Calculated properties

With r²SCAN+rVV10 on rescaled r²SCAN geometries, we obtain for P trapped at a vacancy in Ir in Fm-3m (P next to 12 Ir, including the vacancy's formation, P taken from P2 gas) (remark: not checked against measurements) a solution energy (without zero-point energy) of 0.15 eV and a solution energy (with zero-point energy from r2SCAN) of 0.16 eV.

With transition-state theory on r²SCAN-D4//PBE0-D3(BJ) with Lindemann falloff, we obtain for the gas-phase reaction AlHI2 → AlI + HI (remark: the same calculation in ωB97M-V missed its lab check on main-group rates) a log10 of the rate constant in s⁻¹ (300 °C, in 100 Pa of N2) of -8.5.

With r²SCAN+rVV10, we obtain for lone chromium atom on a free-standing one-layer 1H-MoSe2 membrane with a small pore of two neighbouring missing Se columns (at the minimum-energy position) a distance from the sheet's mid-plane of 1.71 Å, a Bader charge of Cr of 0.84 e, a Hirshfeld moment of Cr of 3.54 μB, a net spin moment of 4 μB, a shortest Cr-Se distance of 2.46 Å and a shortest Cr-Mo distance of 2.60 Å.

With LAK on r²SCAN geometries, we obtain for an O atom (bonded to 1 Ga and 2 Zn at 1.82 to 1.93 Å) in amorphous InGaZnO4 (a-InGaZnO4) (melt-quench model no. 1, without defects) (remark: such values missed their lab check; a learned potential made the glass) a quadrupole coupling C_Q of ¹⁷O of 4.52 MHz.